Calculated properties

Task: estimate the optB88-vdW result for Y$_3$Ru$_2$Zn$_4$ (C2/m, monoclinic) ((001) plane strained biaxially by +3%).
Answer: DOS within ~0.2 eV of E$_F$ 0.645 states/eV per atom

Q: What does rSCAN give for YGaO3 (Pm-3m)?
A: The directionally averaged hole effective mass (harmonic mean) is 0.797 m_0.

Task: estimate the r2SCAN+rVV10 result for TiRu$_6$Ge$_6$ (P6/mmm, hexagonal) (with the lattice vectors of TiCo$_6$Ge$_6$).
Answer: DOS within ~0.4 eV of E$_F$ 0.688 states/eV per atom, spin polarisation near the Fermi level -0.74 % and maximum local spin moment 0.771 μB

Q: What does r²SCAN give for Sr$_2$ZnO$_3$ (P$\bar{3}$m1, trigonal)?
A: The calculated min. direct gap is 3.177 eV.

Q: What does r²SCAN give for Mg$_2$AuInS$_4$ (I$\bar{4}$2m, tetragonal) (ε$_{biax}$ = +3% in the (001) plane, all other strains zero)?
A: The energy relative to the unstrained structure is 16.56 meV atom⁻¹ and the average in-plane stress (σ$_{xx}$ + σ$_{yy}$)/2 (tensile > 0) is 3.625 GPa.

Task: estimate the MACE-MPA-0 (machine-learned potential) result for Ta$_2$VMn$_3$ (P6$_3$/mmc, hexagonal).
Answer: C$_{44}$ 42.07 GPa, Poisson's ratio from the Hill-averaged bulk and shear moduli 0.379, longitudinal sound velocity v$_l$ (polycrystalline) 5.037 km/s, isotropic aggregate V$_S$ 2.226 km/s and elastic Debye temperature θ$_D$ 313.7 K

Task: estimate the OFR2 result for TaFeN$_4$ (P2$_1$2$_1$2, orthorhombic) (remark: doubtful: it includes the strain energy of another functional's geometry).
Answer: E$_f$ -0.25 eV per atom

Task: estimate the GGA-PBEsol result for Ni$_7$Pt$_2$ (P$\bar{6}$2m, hexagonal).
Answer: lowest zone-center optical phonon frequency (negative if imaginary) 46.45 1/cm

Task: estimate the WC result for TiFeNiZn (F$\bar{4}$3m, cubic) (with the lattice vectors of TiFeNiAl).
Answer: DOS within ~0.2 eV of E$_F$ 0.323 states/eV per atom, average electron speed at the Fermi level 2.771 10⁵ m/s and maximum local spin moment 0.000 μB

Task: estimate the r²SCAN result for Fe$_5$Co$_2$Ni (R3m, rhombohedral) ((0001) plane strained biaxially by +3.6%).
Answer: total magnetic moment per atom 2.36 μB per atom

Task: estimate the GGA-PBEsol result for Y$_2$VAsO$_8$ (I$\bar{4}$, tetragonal).
Answer: photon energy at which the absorption coefficient reaches 10 μm⁻¹ 3.204 eV, optical reflectivity at a wavelength of 589 nm 16.85 %, n(589 nm) 2.393, k (589 nm) 0.000, n(193 nm) 2.500 and k (193 nm) 0.857

Q: What does GGA-PBEsol give for CrC (Fm-3m)?
A: The cell volume per atom is 8.2 Å³/atom.

Task: estimate the r²SCAN result for ZrGeO$_4$ (zirconium orthogermanate) (Cmmm, orthorhombic).
Answer: density ρ 5.657 g/cc, ⟨d$_{NN}$⟩ 1.938 Å, unit cell dimension a 6.529 Å, unit-cell parameter b 6.682 Å, lattice parameter c 3.066 Å and mean distance between the zirconium site and the 6 closest atoms 2.083 Å

Task: estimate the HSE result for TaSn2 (P6422).
Answer: DOS within ~0.2 eV of E$_F$ 0.408 states/eV per atom and structural energy difference relative to the Fddd form 120.1 meV atom⁻¹

Q: What does PET-OMat-S (machine-learned potential) give for K3Ag2AuAs2 (C2/m)?
A: The cell volume per atom is 28.9 Å³/atom.

Task: estimate the PBEsol+SOC result for rock-salt GaTe (Fm-3m).
Answer: DOS within ~0.2 eV of E$_F$ 0.383 states/eV per atom